Simulation summary

Mg4P6Rh7 [Im-3m, cubic]
functional: GGA-PBE
formation enthalpy: -0.78 eV atom⁻¹

LiNbO3V [P6_3mc, hexagonal]
functional: r2SCAN meta-GGA
formation enthalpy: -2.37 eV atom⁻¹

Ga2MgN4Si [Pmn2_1, orthorhombic]
functional: GGA-PBE
formation enthalpy: -0.79 eV atom⁻¹

Li5Cr2H13 [P1]
functional: r2SCAN meta-GGA
formation enthalpy: -0.25 eV atom⁻¹

HgLiO4V [Cmcm, orthorhombic]
functional: r2SCAN meta-GGA
formation enthalpy: -1.91 eV atom⁻¹

Au3Bi2K3 [P-3m1, trigonal]
functional: r2SCAN+rVV10
formation enthalpy: -0.35 eV atom⁻¹

BiGdRh [Pnma, orthorhombic]
functional: r2SCAN meta-GGA
formation enthalpy: -0.78 eV atom⁻¹

Al2PtSr [Cmcm, orthorhombic]
functional: GGA-PBE
formation enthalpy: -0.80 eV atom⁻¹

NiCo2O2(BO3) [P2/m]
functional: r2SCAN meta-GGA
formation enthalpy: -1.61 eV atom⁻¹

LiP2Sn2 [R-3m, rhombohedral]
functional: rev-vdW-DF2
formation enthalpy: -0.26 eV atom⁻¹

Ra2MgUO6 [P63mc]
functional: r2SCAN meta-GGA
formation enthalpy: -3.20 eV atom⁻¹

Li3Zn2Sn4 [P63/mmc]
functional: r2SCAN meta-GGA
formation enthalpy: -0.28 eV atom⁻¹

LaRh3Ge2 [Cccm], no spin
functional: r2SCAN meta-GGA
formation enthalpy: -0.89 eV atom⁻¹

P2NH3S2 [P1]
functional: r2SCAN+D4
formation enthalpy: -0.23 eV atom⁻¹

B4ClZr5 [P3m1, trigonal]
functional: GGA-PBE
formation enthalpy: -0.85 eV atom⁻¹

double perovskite Ba2MgO6Re
functional: r2SCAN meta-GGA
formation enthalpy: -2.71 eV atom⁻¹

Na3Mg2SbO6 [C2/m]
functional: GGA-PBE
formation enthalpy: -2.01 eV atom⁻¹

SrMo2O4 [P21/m]
functional: r2SCAN meta-GGA
formation enthalpy: -2.17 eV atom⁻¹

FeMn4Sb5 [C2/c, monoclinic]
functional: r2SCAN meta-GGA
formation enthalpy: -0.15 eV atom⁻¹

Au2CdCe [Fm-3m, cubic]
functional: r2SCAN meta-GGA
formation enthalpy: -0.66 eV atom⁻¹

Co3CrH4O8 [P2_12_12_1, orthorhombic]
functional: r2SCAN+rVV10
formation enthalpy: -1.42 eV atom⁻¹

Cu5Ir3OsW [P4/mmm, tetragonal], NM calculation
functional: GGA-PBE
formation enthalpy: -0.07 eV atom⁻¹

Bi2FeSe4 [C2/m]
functional: r2SCAN meta-GGA
formation enthalpy: -0.37 eV atom⁻¹

Ga3LaRh2 [P6/mmm, hexagonal]
functional: r2SCAN meta-GGA
formation enthalpy: -0.76 eV atom⁻¹